Computed values

Compound; Case; Functional; Result
hydroxylated β-Ga2O3(010), with 5.8 terminal OH and 5.8 bridging OH per nm²; reaction O-H* + Ta(NMe2)5 → O-Ta(NMe2)4* + HNMe2 (first ligand exchange), 1.37 nm² cell; r2SCAN+rVV10; "TS distance between the H and N atoms that become bonded 1.31 Å; TS distance between the Ta and O atoms that become bonded 2.25 Å; TS bond length of the O–H bond that is cleaved 1.20 Å; TS bond length of the Ta–N bond that is cleaved 2.24 Å; lower bound on the imaginary frequency of the transition state 873 1/cm"
bare Cu(110); reaction N2H4 → NHNH2* + H* (dissociative adsorption), 1.08 nm² cell; r2SCAN+rVV10; "TS bond length of the H–N bond that is cleaved 1.64 Å; lower bound on the imaginary frequency of the transition state 1064 1/cm"